| Crystal | Space group | System | Functional | Remark | Result |
|---|---|---|---|---|---|
| 4H hexagonal silver | - | uniaxially strained by -2.4% along [11-20] | EAM (force field) | - | energy relative to the unstrained structure 3.611 meV per atom; applied uniaxial stress (σ > 0 for tension) -2.981 GPa |
| orthorhombic Rh5Zn | Cmmm, orthorhombic | - | r²SCAN | - | mass density 11.71 g/cm3; average distance from each atom to its closest neighbor 2.665 Å; lattice parameter a 3.797 Å; lattice constant b 11.46 Å; c-axis length 3.778 Å; mean distance between the zinc site and the 12 closest atoms 2.691 Å |
| rhombohedral Sb2B3P4As | R3m, rhombohedral | - | r²SCAN | - | lowest optical-branch frequency at the BZ center (negative for an imaginary mode) -27.48 cm⁻¹ |
| tetragonal Mn2GaSi | P4/mmm, tetragonal | - | optPBE-vdW | without LO-TO splitting | highest-frequency Γ mode without LO–TO splitting 362 cm⁻¹ |
| Y3Ga | Pm-3m | - | PET-OMat-S (machine-learned potential) | - | mean atomic volume 27 A^3/atom |
| trigonal RaCaPd2O6 | P3m1, trigonal | - | GGA-PBEsol | - | lowest optical-branch frequency at the BZ center (negative for an imaginary mode) -107.7 cm⁻¹; mean clamped-ion dielectric constant 5.554; directionally averaged long-wavelength refractive index 2.357 |
| monoclinic Ga3BNP3 | Cm, monoclinic | lattice parameters set to Ga3BNAs3 values | GGA-PBEsol | without LO-TO splitting | highest-frequency Γ mode without LO–TO splitting 733 cm⁻¹ |
| orthorhombic LaAu2Pt3 | Cmmm, orthorhombic | - | vdW-DF2 | - | density of states within about 0.2 eV of the Fermi energy 0.466 states/eV per atom |
| Y3RuZn2 | P4/mmm | - | GGA-PBEsol | - | lattice parameter a 3.457 Å; c-axis length 10.48 Å; mass density 6.612 g/cm3; average distance from each atom to its closest neighbor 2.976 Å |
| Na2InGaSe4 | I-42m | - | r²SCAN | without LO-TO splitting | highest-frequency Γ mode without LO–TO splitting 259 cm⁻¹ |
| orthorhombic La3In2 | Immm, orthorhombic | -3.6% biaxial strain in (010), no Poisson relaxation | rMS-RPBEl | - | density of states within about 0.2 eV of the Fermi energy 0.761 states/eV per atom |
| Ba5V4O15 | P-3m1 | - | HSE | - | computed minimum direct band gap 2.649 eV |